DFT results

HgPb3S2Se2 (Pmm2) by DFT (PBEsol) (remark: without LO-TO splitting) -> highest Γ-point phonon frequency 184 cm^-1
SrIrSi (P4/nmm) by MACE-MPA-0 (machine-learned potential) (remark: doubtful: it relaxed to a cell whose proportions differ from the given one's by over 8%; without LO-TO splitting) -> highest Γ-point phonon frequency 314 cm^-1
La4Cu3Ge (Pmm2), biaxially strained by +0.8% in the (001) plane by DFT (PBEsol) (remark: without LO-TO splitting) -> highest Γ-point phonon frequency 178 cm^-1
SrSnN2O8 (C2/m) by SevenNet-l3i5 (machine-learned potential) (remark: without LO-TO splitting) -> highest Γ-point phonon frequency 1167 cm^-1
A15 Cr3Pt (Pm-3n), under 6 GPa pressure by DFT (r2SCAN) (remark: without LO-TO splitting) -> highest Γ-point phonon frequency 267 cm^-1
ilmenite-type MnNiO3 (R-3), -1% biaxial strain in the (0001) plane by hybrid DFT (HSE06) (remark: without LO-TO splitting) -> highest Γ-point phonon frequency 709 cm^-1
Ti2AlSiGe (Imm2), on the lattice of Hf2AlSiGe by hybrid DFT (HSE06) (remark: without LO-TO splitting) -> highest Γ-point phonon frequency 403 cm^-1
TaRuPt4 (F-43m), cell parameters taken from TaRuNi4 by MACE-MPA-0 (machine-learned potential) (remark: without LO-TO splitting) -> highest Γ-point phonon frequency 482 cm^-1
Na2HgSiS4 (I-42m), under uniaxial strain of -3% in the [110] direction by HISS (remark: without LO-TO splitting) -> highest Γ-point phonon frequency 566 cm^-1
ZrNi2Cd3 (P6/mmm) by DFT (PBEsol) (remark: without LO-TO splitting) -> highest Γ-point phonon frequency 294 cm^-1
TaW5 (Cmmm), -2.4% uniaxial strain along [001] by SevenNet-l3i5 (machine-learned potential) (remark: without LO-TO splitting) -> highest Γ-point phonon frequency 196 cm^-1
MgPbP2 (I-42d) by DFT (PBEsol) (remark: without LO-TO splitting) -> highest Γ-point phonon frequency 355 cm^-1
NaFeO6I (P312) by hybrid DFT (HSE06) (remark: without LO-TO splitting) -> highest Γ-point phonon frequency 744 cm^-1
CaCd2P2 (P-3m1) by DFT (PBEsol) (remark: without LO-TO splitting) -> highest Γ-point phonon frequency 253 cm^-1
Al4AsP3 (P3m1) by DFT (LDA) (remark: without LO-TO splitting) -> highest Γ-point phonon frequency 460 cm^-1
AlCdInO4 (R3m) by DFT (PBEsol) (remark: without LO-TO splitting) -> highest Γ-point phonon frequency 672 cm^-1